Calculated properties

InGaZnO₄ (amorphous, low density, 5.24 g/cm³), O atom (bonded to 3 In and 1 Ga; to 2 In and 1 Ga without the defect; 2.63 Å from the defect) at an O vacancy holding one H (charge -1; as H on metal; the missing O was bonded to 2 In and 1 Ga; nearest metals Ga at 1.8 Å, In at 2.2 Å, In at 2.5 Å, Ga at 3.2 Å and In at 3.5 Å) by DFT (r2SCAN) (remark: such values missed their lab check; a learned potential made the glass; metals trap two of the electrons, and in HSE06 such forms are almost never as stable as charge +1; includes a lasting rearrangement of the glass) -> quadrupole coupling C_Q of ¹⁷O 3.41 MHz, field-gradient asymmetry η 0.73